crystal	space group	functional	me* [mₑ]
Br₃FeH₄N	P1, #1	r2SCAN+U+rVV10	6.20
Ga₂HfO₈Sr₃	P3̄m1, #164	r2SCAN meta-GGA	0.43
Br₆K₄Sr	R3̄c, #167	r2SCAN+rVV10	0.38
Mg₃N₆Ti₂V	P1̄, #2	r2SCAN meta-GGA	2.30
Ge₂K₃Nb₃O₁₃	P6̄2m, #189	r2SCAN meta-GGA	1.40
Cs₂Cu₂NpTe₄	C2/m, #12	r2SCAN+rVV10	3.00
CsSe₄Tb	P4/nbm, #125	r2SCAN+rVV10	0.49
PbAm3I8	P3m1	r2SCAN+rVV10	0.45
Ba₄HfMn₃O₁₂	R3̄m, #166	r2SCAN+U	40.00
lithium nickel dioxide (LiNiO₂)	P2₁/c, #14	r2SCAN+U	4.20
CoO₈P₂Sn	P2₁/m, #11	r2SCAN+U	0.63
BiMgO3	P21/c	r2SCAN meta-GGA	1.00
MnO₆Se₂Sr	P2₁/c, #14	r2SCAN+U	6.30
BrCl₅Rb₂Sn	I4mm, #107	r2SCAN+rVV10	0.47
CeNNaO	R3̄m, #166	r2SCAN meta-GGA	30.00
F₂OPu	C2/c, #15	r2SCAN meta-GGA	9.00